Computed values

HISS gives complex of one oxygen vacancy and 2 fluorine atoms near the a-HfO2/a-In3GaZn2O8 interface (0.1 Å into the amorphous HfO2 from interface 1) (remark: one site in one model; the glass itself may hold the carrier; the same calculation in HSE06 missed its lab check) a +1/0 CTL referenced to the VBM of amorphous In3GaZn2O8 of 0.86 eV.

DFT-r2SCAN gives missing O atom near the interface of amorphous Al2O3 with amorphous In3GaZn2O8 (1.3 Å into the amorphous Al2O3 from interface 1) (remark: one site in one model; one charge is only metastable; the same calculation in HSE06 missed its lab check) a +1/0 CTL referenced to the VBM of amorphous In3GaZn2O8 of 1.77 eV.